{"compound": "•O≡Hf3 center near the interface of a-HfO2 with single-layer WS2", "system": "1.5 Å from interface 2 on the amorphous HfO2 side", "method": "HISS", "remark": "one site in one model; the defect moves or rebonds away from this site; the same calculation in HSE06 missed its lab check", "ε(+1/-1) − E_VBM (monolayer WS2) [eV]": 0.20}